Calculated properties

Task: estimate the r²SCAN result for In5PBi2Sb2 in R3m (lattice parameters set to Ga5PBi2Sb2 values).
Answer: theoretical band gap Eg 0.00 eV

Task: estimate the r2SCAN+D3(BJ) result for VMo2TaS8 in Pmm2 (+1.5% [010]/[100] shear strain).
Answer: near-Fermi-level density of states (DOS, window half-width ≈ 0.4 eV) 0.468 states/eV per atom, energy relative to the unstrained structure 0.156 meV per atom and shearing stress 0.178 GPa

Task: estimate the LDA result for PtCd3 in Pmmm (on the lattice of PtAu3).
Answer: near-Fermi-level density of states (DOS, window half-width ≈ 0.2 eV) 0.272 states/eV per atom and average Fermi velocity 10.69 10⁵ m/s

Task: estimate the r²SCAN result for Ba4P2IBr in P2/m.
Answer: theoretical band gap Eg 1.50 eV